Calculated properties

DFT-r2SCAN gives YHfZr2N4 (space group R3m) a magnetic moment of 0.00 μ_B/atom.